crystal  space group  case  functional  result  expt.
Ir4Sb4SeS3  R3  -  r2SCAN  cell volume per atom 19 A^3/atom  -
CrMn2Co  Fm-3m  -  PET-OMat-S (machine-learned potential)  formation energy from the elements -0.1 eV per atom  -
RuCoNi2Si8  R-3m  at 12 GPa  LDA  calculated band gap 0.0 eV  -
wolframite InTaO4  -  -  PBEsol  K0 181 GPa  bulk modulus = 179 GPa (wolframite)
Ce2AgAuGe2  P3m1  -  PBEsol  lattice parameter a 4.462 Å; unit cell dimension c 7.519 Å; density ρ 9.355 g cm⁻³; mean NN distance 2.758 Å  -
HfMoSi3C5  P3m1  -  SCAN+rVV10  cell volume per atom 12 A^3/atom  -
Ca2RuPdZn  Imm2  -  PET-OMat-S (machine-learned potential)  cell volume per atom 21 A^3/atom  -
ZnTiN2  I4_1/amd  -  PET-MAD-S 1.6 (machine-learned potential)  GH 114.2 GPa; aggregate Young's modulus Y (VRH) 288.6 GPa; C11 386.0 GPa; C12 197.8 GPa; C13 136.2 GPa; C33 222.8 GPa  -
ordered MoTe1.25S0.75  Cm  -  r2SCAN  calculated band gap 0.7 eV  -
Ag2HgSiSe4  I-42m  -  HSE06  calculated band gap 0.9 eV  -
ZrCu2Si  P6_3/mmc  -  r2SCAN  density ρ 7.014 g cm⁻³; mean NN distance 2.497 Å; lattice parameter a 4.024 Å; unit cell dimension c 8.320 Å; mean bond length between the Si site and its 6 nearest neighbours 2.433 Å  -
Zr4C2NO  R-3m  -  SevenNet-l3i5 (machine-learned potential)  lowest zone-centre optic mode frequency (negative when imaginary) 82.16 cm⁻¹  -
Mg2Cd4Se2S3Te  Cm  -  r2SCAN  hole effective mass mh* harmonically averaged over directions 0.465 m_0  -
ZnAl4Sb4S  R3m  -  LDA  hole effective mass mh* harmonically averaged over directions 0.188 m_0  -
PuPd2Si2  I4/mmm  +2.4% (110) biaxial strain, out-of-plane dimension fixed  HSE06  total magnetic moment per atom 0.0 μB/atom  -
WCo2Cu  I4/mmm  -  HSE06  cell volume per atom 12 A^3/atom  -
Ti3TaCo4Si4  Pmm2  -  HISS  density of states within about 0.4 eV of the Fermi energy 0.417 states/eV per atom  -
Ta3B2  P4/mbm  -  r2SCAN+SOC  cell volume per atom 13 A^3/atom  -
K2NaP  P6_3/mmc  -  HSE06  calculated band gap 1.0 eV  -
Ti3Al7  C2/m  -3.6% biaxial strain in the (001) plane  optB88-vdW  density of states within about 0.2 eV of the Fermi energy 0.467 states/eV per atom  -
HfNb2Si3Ge3  C2  -  SevenNet-l3i5 (machine-learned potential)  cell volume per atom 16 A^3/atom  -
InAl5P2As4  P3m1  at p = 2 GPa  LDA  electron effective mass m* 0.33 m_0  -
In3Ga4Sb3As4  R3m  -2% biaxial strain parallel to (10-10)  HSE06  calculated band gap 0.0 eV  -
PuSe2  P4/nmm  +1.5% (001) biaxial strain, out-of-plane dimension fixed  LDA  total magnetic moment per atom 1.6 μB/atom  -